{"compound": "aqueous [Ni(C2H7NO)(H2O)4]²⁺", "system": "octahedral, triplet, ligand bound by 1 alcohol OH and 1 amine N, protonated at coordinated alcohol O; ligand, in any protonation state: ethanolamine", "method": "ωB97M-V/SMD//B3LYP-D4 with no outer waters", "highest occupied orbital eigenvalue εH [eV]": -10.187, "ε_LUMO (orbital may be diffuse) [eV]": 0.456, "solvation energy from a continuum solvent model [kJ mol⁻¹]": -862.9, "dipole moment about the center of mass [D]": 2.81}
{"compound": "aqueous [Fe(OH)(H2O)5]²⁺", "system": "octahedral, sextet", "method": "ωB97M-V/SMD//B3LYP-D4 with no outer waters", "highest occupied orbital eigenvalue εH [eV]": -11.289, "ε_LUMO (orbital may be diffuse) [eV]": -1.520, "solvation energy from a continuum solvent model [kJ mol⁻¹]": -934.3, "dipole moment about the center of mass [D]": 4.83}
{"compound": "water-solvated [Si(C₆H₅O)(OH)₃] complex", "system": "tetrahedral, singlet, ligand bound by 1 phenolic O; ligand, in any protonation state: phenolate", "method": "ωB97M-V/SMD//B3LYP-D4 with no outer waters", "highest occupied orbital eigenvalue εH [eV]": -8.834, "ε_LUMO (orbital may be diffuse) [eV]": 0.649, "solvation energy from a continuum solvent model [kJ mol⁻¹]": -55.9, "molecular electric dipole moment [D]": 1.01}
{"compound": "aqueous [VF(H2O)5]⁺", "system": "octahedral, quartet", "method": "ωB97M-V/SMD//B3LYP-D4 with no outer waters", "highest occupied orbital eigenvalue εH [eV]": -7.191, "ε_LUMO (orbital may be diffuse) [eV]": 0.440, "solvation energy from a continuum solvent model [kJ mol⁻¹]": -355.1, "dipole moment about the center of mass [D]": 8.71}
{"compound": "aqueous [Cr(NH3)(H2O)5]³⁺", "system": "octahedral, quartet", "method": "ωB97M-V/SMD//B3LYP-D4 with no outer waters", "highest occupied orbital eigenvalue εH [eV]": -12.332, "ε_LUMO (orbital may be diffuse) [eV]": -0.441, "solvation energy from a continuum solvent model [kJ mol⁻¹]": -1949.7, "dipole moment about the center of mass [D]": 3.14}
{"compound": "[Sc(H₂O)₇]³⁺ in aqueous solution", "system": "capped octahedral, singlet", "method": "ωB97M-V/SMD//B3LYP-D4 with no outer waters", "highest occupied orbital eigenvalue εH [eV]": -12.753, "ε_LUMO (orbital may be diffuse) [eV]": 0.235, "solvation energy from a continuum solvent model [kJ mol⁻¹]": -1905.3, "dipole moment about the center of mass [D]": 4.63}
{"compound": "[Ru(NO₃)₂(H₂O)₄]+ (solvent: water)", "system": "octahedral, doublet, ligand bound by 2 O; ligand, in any protonation state: nitrate", "method": "ωB97M-V/SMD//B3LYP-D4 with no outer waters", "highest occupied orbital eigenvalue εH [eV]": -10.319, "ε_LUMO (orbital may be diffuse) [eV]": -1.771, "solvation energy from a continuum solvent model [kJ mol⁻¹]": -417.8, "dipole moment about the center of mass [D]": 21.08}
{"compound": "water-solvated [NbO(C₃H₂O₄)(OH)(H₂O)₂] complex", "system": "distorted octahedral, singlet, ligand bound by 2 carboxyl O; ligand, in any protonation state: malonate", "method": "ωB97M-V/SMD//B3LYP-D4 with no outer waters", "highest occupied orbital eigenvalue εH [eV]": -10.313, "ε_LUMO (orbital may be diffuse) [eV]": 0.256, "solvation energy from a continuum solvent model [kJ mol⁻¹]": -202.0, "molecular electric dipole moment [D]": 14.88}
{"compound": "[Hf(C₅H₇O₂)(OH)(H₂O)₄]²⁺ in aqueous solution", "system": "pentagonal bipyramidal, singlet, ligand bound by 2 carbonyl O; ligand, in any protonation state: acetylacetonate", "method": "ωB97M-V/SMD//B3LYP-D4 with no outer waters", "highest occupied orbital eigenvalue εH [eV]": -9.416, "ε_LUMO (orbital may be diffuse) [eV]": 0.064, "solvation energy from a continuum solvent model [kJ mol⁻¹]": -851.0, "dipole moment about the center of mass [D]": 12.67}
{"compound": "[Pd(C₂H₄NO₂)(H₂O)₂]+ (solvent: water)", "system": "square planar, singlet, ligand bound by 1 amine N and 1 carboxyl O; ligand, in any protonation state: glycinate", "method": "ωB97M-V/SMD//B3LYP-D4 with no outer waters", "remark": "a structure keeps a stray imaginary mode", "highest occupied orbital eigenvalue εH [eV]": -10.255, "ε_LUMO (orbital may be diffuse) [eV]": -0.275, "solvation energy from a continuum solvent model [kJ mol⁻¹]": -381.9, "dipole moment about the center of mass [D]": 15.88}
{"compound": "aqueous [In(C2H3N)(H2O)5]³⁺", "system": "octahedral, singlet, ligand bound by 1 N; ligand, in any protonation state: acetonitrile", "method": "ωB97M-V/SMD//B3LYP-D4 with no outer waters", "highest occupied orbital eigenvalue εH [eV]": -12.998, "ε_LUMO (orbital may be diffuse) [eV]": -0.157, "solvation energy from a continuum solvent model [kJ mol⁻¹]": -1814.5, "dipole moment about the center of mass [D]": 6.35}
{"compound": "[Ir(NH₃)₃(H₂O)₃]⁴⁺ in the aqueous phase", "system": "octahedral, doublet", "method": "ωB97M-V/SMD//B3LYP-D4 with no outer waters", "highest occupied orbital eigenvalue εH [eV]": -12.523, "ε_LUMO (orbital may be diffuse) [eV]": -4.190, "solvation energy from a continuum solvent model [kJ mol⁻¹]": -3370.9, "dipole moment about the center of mass [D]": 1.19}
{"compound": "[Ce(NH₂O)(H₂O)₆]²⁺ in aqueous solution", "system": "distorted dodecahedral, doublet, ligand bound by 1 O on N and 1 amine N; ligand, in any protonation state: hydroxylamine", "method": "ωB97M-V/SMD//B3LYP-D4 with no outer waters", "highest occupied orbital eigenvalue εH [eV]": -8.550, "ε_LUMO (orbital may be diffuse) [eV]": 0.247, "solvation energy from a continuum solvent model [kJ mol⁻¹]": -951.1, "dipole moment about the center of mass [D]": 15.16}
{"compound": "aqueous [ScF3(H2O)3]", "system": "octahedral, singlet", "method": "ωB97M-V/SMD//B3LYP-D4 with no outer waters", "highest occupied orbital eigenvalue εH [eV]": -12.208, "ε_LUMO (orbital may be diffuse) [eV]": 0.544, "solvation energy from a continuum solvent model [kJ mol⁻¹]": -242.6, "molecular electric dipole moment [D]": 18.50}
{"compound": "aqueous [SnCl2(OH)4]²⁻", "system": "octahedral, singlet", "method": "ωB97M-V/SMD//B3LYP-D4 with no outer waters", "highest occupied orbital eigenvalue εH [eV]": -9.699, "ε_LUMO (orbital may be diffuse) [eV]": 0.423, "solvation energy from a continuum solvent model [kJ mol⁻¹]": -812.6, "dipole moment about the center of mass [D]": 3.25}
{"compound": "[In(C₄H₅NO₄)(H₂O)₄]+ (solvent: water)", "system": "capped trigonal prismatic, singlet, ligand bound by 1 amine N and 2 carboxyl O; ligand, in any protonation state: iminodiacetate", "method": "ωB97M-V/SMD//B3LYP-D4 with no outer waters", "highest occupied orbital eigenvalue εH [eV]": -10.123, "ε_LUMO (orbital may be diffuse) [eV]": 0.147, "solvation energy from a continuum solvent model [kJ mol⁻¹]": -517.9, "dipole moment about the center of mass [D]": 20.30}
{"compound": "aqueous [TiOCl2(H2O)3]", "system": "distorted octahedral, singlet", "method": "ωB97M-V/SMD//B3LYP-D4 with no outer waters", "remark": "a structure keeps a stray imaginary mode", "highest occupied orbital eigenvalue εH [eV]": -10.181, "ε_LUMO (orbital may be diffuse) [eV]": 0.078, "solvation energy from a continuum solvent model [kJ mol⁻¹]": -198.2, "molecular electric dipole moment [D]": 17.08}
{"compound": "monoanion [HfF₃(OH)₂(H₂O)]⁻ in water solution", "system": "octahedral, singlet", "method": "ωB97M-V/SMD//B3LYP-D4 with no outer waters", "highest occupied orbital eigenvalue εH [eV]": -10.520, "ε_LUMO (orbital may be diffuse) [eV]": 0.767, "solvation energy from a continuum solvent model [kJ mol⁻¹]": -321.0, "dipole moment about the center of mass [D]": 7.97}
{"compound": "[Ga(S₂O₃)(H₂O)₅]+ (solvent: water)", "system": "octahedral, singlet, ligand bound by 1 S; ligand, in any protonation state: thiosulfate", "method": "ωB97M-V/SMD//B3LYP-D4 with no outer waters", "highest occupied orbital eigenvalue εH [eV]": -9.450, "ε_LUMO (orbital may be diffuse) [eV]": 0.218, "solvation energy from a continuum solvent model [kJ mol⁻¹]": -599.0, "dipole moment about the center of mass [D]": 33.40}
{"compound": "[In(C₃H₆NO₃)(H₂O)₄]²⁺ in aqueous solution", "system": "octahedral, singlet, ligand bound by 1 amine N and 1 carboxyl O, protonated at alcohol O; ligand, in any protonation state: L-serinate", "method": "ωB97M-V/SMD//B3LYP-D4 with no outer waters", "highest occupied orbital eigenvalue εH [eV]": -10.421, "ε_LUMO (orbital may be diffuse) [eV]": 0.005, "solvation energy from a continuum solvent model [kJ mol⁻¹]": -1034.9, "dipole moment about the center of mass [D]": 22.01}
{"compound": "[In(CH₄N₂O)(H₂O)₅]³⁺ in aqueous solution", "system": "octahedral, singlet, ligand bound by 1 carbonyl O; ligand, in any protonation state: urea", "method": "ωB97M-V/SMD//B3LYP-D4 with no outer waters", "highest occupied orbital eigenvalue εH [eV]": -10.643, "ε_LUMO (orbital may be diffuse) [eV]": -0.174, "solvation energy from a continuum solvent model [kJ mol⁻¹]": -1834.5, "dipole moment about the center of mass [D]": 9.44}
{"compound": "[MoO(O₂)₃]2− in water", "system": "roughly pentagonal bipyramidal, singlet, ligand bound by 6 O; ligand, in any protonation state: peroxide", "method": "ωB97M-V/SMD//B3LYP-D4 with no outer waters", "highest occupied orbital eigenvalue εH [eV]": -8.793, "ε_LUMO (orbital may be diffuse) [eV]": 0.494, "solvation energy from a continuum solvent model [kJ mol⁻¹]": -867.1, "dipole moment about the center of mass [D]": 2.60}
{"compound": "aqueous C3H8NO2⁺", "system": "singlet, protonated at amine N and carboxyl O; ligand, in any protonation state: β-alaninate", "method": "ωB97M-V/SMD//B3LYP-D4 with no outer waters", "highest occupied orbital eigenvalue εH [eV]": -11.017, "ε_LUMO (orbital may be diffuse) [eV]": 0.898, "solvation energy from a continuum solvent model [kJ mol⁻¹]": -309.4, "dipole moment about the center of mass [D]": 8.75}
{"compound": "monoanion [Al(C₂H₅O₇P₂)(OH)(H₂O)₃]⁻ in water solution", "system": "octahedral, singlet, ligand bound by 2 phosphoryl O, protonated at alcohol O and phosphoryl O; ligand, in any protonation state: 1-hydroxyethane-1,1-diphosphonate", "method": "ωB97M-V/SMD//B3LYP-D4 with no outer waters", "highest occupied orbital eigenvalue εH [eV]": -9.633, "ε_LUMO (orbital may be diffuse) [eV]": 0.579, "solvation energy from a continuum solvent model [kJ mol⁻¹]": -489.6, "dipole moment about the center of mass [D]": 24.56}
{"compound": "[MnF₃(OH)]2− in water", "system": "tetrahedral, sextet", "method": "ωB97M-V/SMD//B3LYP-D4 with no outer waters", "highest occupied orbital eigenvalue εH [eV]": -8.269, "ε_LUMO (orbital may be diffuse) [eV]": 0.925, "solvation energy from a continuum solvent model [kJ mol⁻¹]": -889.5, "dipole moment about the center of mass [D]": 2.23}
{"compound": "[CeO(H₂O)₆]²⁺ in aqueous solution", "system": "pentagonal bipyramidal, singlet", "method": "ωB97M-V/SMD//B3LYP-D4 with no outer waters", "highest occupied orbital eigenvalue εH [eV]": -11.050, "ε_LUMO (orbital may be diffuse) [eV]": -0.333, "solvation energy from a continuum solvent model [kJ mol⁻¹]": -1016.9, "dipole moment about the center of mass [D]": 16.04}
{"compound": "water-solvated [CrO₂(O₂)(H₂O)] complex", "system": "roughly trigonal bipyramidal, singlet, ligand bound by 2 O; ligand, in any protonation state: peroxide", "method": "ωB97M-V/SMD//B3LYP-D4 with no outer waters", "highest occupied orbital eigenvalue εH [eV]": -10.055, "ε_LUMO (orbital may be diffuse) [eV]": -1.211, "solvation energy from a continuum solvent model [kJ mol⁻¹]": -91.6, "molecular electric dipole moment [D]": 7.68}
{"compound": "[Ti(H₂O)₆]³⁺ in aqueous solution", "system": "octahedral, doublet", "method": "ωB97M-V/SMD//B3LYP-D4 with no outer waters", "highest occupied orbital eigenvalue εH [eV]": -10.042, "ε_LUMO (orbital may be diffuse) [eV]": -0.329, "solvation energy from a continuum solvent model [kJ mol⁻¹]": -1933.4, "dipole moment about the center of mass [D]": 1.30}
{"compound": "[SnF₂(OH)₄]2− in water", "system": "octahedral, singlet", "method": "ωB97M-V/SMD//B3LYP-D4 with no outer waters", "highest occupied orbital eigenvalue εH [eV]": -10.093, "ε_LUMO (orbital may be diffuse) [eV]": 0.584, "solvation energy from a continuum solvent model [kJ mol⁻¹]": -903.3, "dipole moment about the center of mass [D]": 4.24}
{"compound": "[PtCl(H₂O)₃]+ (solvent: water)", "system": "square planar, singlet", "method": "ωB97M-V/SMD//B3LYP-D4 with no outer waters", "highest occupied orbital eigenvalue εH [eV]": -9.673, "ε_LUMO (orbital may be diffuse) [eV]": 0.031, "solvation energy from a continuum solvent model [kJ mol⁻¹]": -344.0, "dipole moment about the center of mass [D]": 8.50}
{"compound": "[PtCl₃(OH)]2− in water", "system": "square planar, singlet", "method": "ωB97M-V/SMD//B3LYP-D4 with no outer waters", "highest occupied orbital eigenvalue εH [eV]": -8.060, "ε_LUMO (orbital may be diffuse) [eV]": 0.866, "solvation energy from a continuum solvent model [kJ mol⁻¹]": -767.6, "dipole moment about the center of mass [D]": 1.88}
{"compound": "aqueous [Al(C2O4)(H2O)4]⁺", "system": "octahedral, singlet, ligand bound by 2 carboxyl O; ligand, in any protonation state: oxalate", "method": "ωB97M-V/SMD//B3LYP-D4 with no outer waters", "highest occupied orbital eigenvalue εH [eV]": -10.187, "ε_LUMO (orbital may be diffuse) [eV]": 0.379, "solvation energy from a continuum solvent model [kJ mol⁻¹]": -599.4, "dipole moment about the center of mass [D]": 30.19}